First-principles data

| crystal | system | functional | remark | adsorption energy (negative if bound) [eV] | change in adsorption energy from the clean surface (positive if weaker) [eV] |
|---|---|---|---|---|---|
| Ru(cymene)(chd) adsorbed on Ru(10-15) precovered with 11.8 H per nm² | 1.69 nm² cell, chd: 1,3-cyclohexadiene, cymene: p-cymene | RPBE//rev-vdW-DF2 | the same calculation in rev-vdW-DF2 missed its lab check on clean surfaces; an adsorbate's ring lies on the surface, and has nearly left its metal; an adsorbed state may be short-lived; it may split as it lands | 0.48 | 2.53 |